Crystal & Symmetry & Functional & Average volume per atom [Å³ per atom] \\
\hline
Sr3CaRh2Ag2N2 & Fmmm & MACE-MPA-0 (machine-learned potential) & 22 \\
NbS2 & No. 166 & rev-vdW-DF2 & 20 \\
Ca2Pb2Te3S & I4/mmm & MS0 & 32 \\
La3AgO6 & P2/m & DFT-r2SCAN & 15 \\
ordered Cd0.6Hg0.4Se0.2Te0.8 & No. 44 & DFT-r2SCAN & 34 \\
Ru2AgNi3 & No. 6 & DFT-PBEsol & 13 \\
LaPdAuSn2 & No. 129 & DFT-PBEsol & 23 \\
HfS3 & No. 11 & HSE06+D3(BJ) & 19 \\